DFT results

[HSE06 on r2SCAN geometries] cubic BN (F-43m) doped with Se on 3.12% of the N sites (2.7×10²¹ cm⁻³), periodic neutral impurities, r2SCAN lattice of the undoped host, spin-orbit coupling neglected (remark: this method missed its lab check): calculated change in the band gap (undoped host with as many electrons in jellium) = -0.117 eV, optical effective mass (undoped host with as many electrons in jellium) = 0.420 m_e, unscreened plasma energy (undoped host with as many electrons in jellium) = 2.95 eV
[LAK on r2SCAN geometries] Be-doped GaAlAs2 (P-4m2, 3.12% of Al sites substituted, 3.4×10²⁰ cm⁻³), atomically ordered alloy, neutral dopants on a regular lattice, r2SCAN cell of the dopant-free crystal, SOC off (remark: the same calculation in HSE06 missed its lab check): calculated change in the band gap (undoped host with as many holes in jellium) = 0.004 eV, rise of the absorption edge (undoped host with as many holes in jellium) = 0.156 eV, optical effective mass (undoped host with as many holes in jellium) = 0.484 m_e, unscreened plasma energy (undoped host with as many holes in jellium) = 0.988 eV